Computed values

Q: What does HSE06 hybrid DFT give for Ba5SrLa2Fe4O15 (Cc)?
A: The maximum absolute local magnetic moment on Fe (atomic-sphere integration) is 3.91 Bohr magnetons and the maximum absolute local magnetic moment on O (atomic-sphere integration) is 0.20 Bohr magnetons.

Task: estimate the HSE06 hybrid DFT result for NiLi5Si2O8 (#5).
Answer: maximum absolute local magnetic moment on Ni (atomic-sphere integration) 2.02 Bohr magnetons and maximum absolute local magnetic moment on O (atomic-sphere integration) 0.18 Bohr magnetons